First-principles data

With r²SCAN+rVV10, we obtain for the 237Np Mössbauer spectrum of AgScNpSe4 (Imma) a Np IS vs. NpAl2 of 0.00 mm/s.
With DFT (r2SCAN), we obtain for the 237Np Mössbauer spectrum of Li2NpSe3 (Cmmm) a Np IS vs. NpAl2 of 0.00 mm/s.
Calculations on the 237Np Mössbauer effect in UNpO5 (#15) with DFT (r2SCAN) yield a Np IS vs. NpAl2 of -35 mm/s.
Calculations on the 237Np Mössbauer effect in NpCl4 (#141) with DFT (r2SCAN) yield a Np IS vs. NpAl2 of 0.00 mm/s.
Calculations on the 237Np Mössbauer effect in RbTl2NpF8 (#119) with DFT (r2SCAN) yield a Np IS vs. NpAl2 of -33 mm/s.
Calculations on the 237Np Mössbauer effect in Na4PaNp3N8 (#166) with DFT (r2SCAN) yield a Np IS vs. NpAl2 of -27 mm/s.
Calculations on the 237Np Mössbauer spectrum of NpBr3 (P63/m) with DFT (r2SCAN) yield a Np IS vs. NpAl2 of 34 mm/s.
With r²SCAN+rVV10, we obtain for the 237Np Mössbauer effect in KBaNpS4 (#107) a Np IS vs. NpAl2 of -23 mm/s.